First-principles data

- Ti2Pt9Sn [P4/mmm]: r2SCAN r2SCAN logarithmically averaged phonon energy ħω_log 10.9 meV, r2SCAN product λ⟨ω²⟩ of EPC constant and mean square phonon frequency 36 meV²
- dimorphite (tetraarsenic trisulfide): r²SCAN+rVV10 formation enthalpy -0.12 eV per atom
- RuAsSe(11-1) [P21]: r²SCAN+rVV10 (remark: may be polar) surface energy σ 1.52 J/m^2
- ordered SnTe0.5Se0.5 [P21/m], temperature: 300: r²SCAN+rVV10 lattice thermal conductivity along the most conductive direction at 300 K (BTE, r2SCAN) 1.97 W m-1 K-1, directionally averaged lattice thermal conductivity κ_l at 300 K for a monoisotopic composition (Peierls–Boltzmann equation, r2SCAN) 1.18 W m-1 K-1, Γ_4ph/Γ_total of heat-carrying phonons at 300 K (r2SCAN, BTE) 16.7 %, MFP below which phonons contribute 50% of κ_lat at 300 K (r²SCAN, BTE) 7.9 nm, lattice thermal conductivity along the a axis at 300 K from the Boltzmann transport equation with r2SCAN 0.52 W m-1 K-1, r2SCAN lattice thermal conductivity κ_L in the b direction at 300 K from the phonon Boltzmann equation 1.97 W m-1 K-1
- Ga4SnSb2Se [I-42m]: perturbation theory (r²SCAN) ε_∞ (AMSET input) 15.4
- Y3Cu2Al7 [R-3m]: r2SCAN net magnetic moment μ 0.00 Bohr magnetons per atom
- LaCoN2 [I-42d]: r2SCAN B_0 152 GPa
- ordered Nb3Sn0.25Ge0.75(110) [P-1]: r2SCAN surface energy σ 1.71 J/m^2